Simulation summary

According to RPBE on r²SCAN geometries, one impact of a neutral 15 eV Ar atom on bare (0001) surface of β-Si3N4 in a reconstructed form (incident along the normal, aimed at a point 0.1 Å from the highest atom, which is N, on a line that passes 0.10 Å from N at the top and 1.47 Å from Si 0.6 Å below the top, slab at 0 K, at the moment of the greatest force on the projectile) (remark: not checked against measurements; one trajectory, not a mean) has a potential energy (relative to the slab at rest and the projectile far away) of 6.22 eV.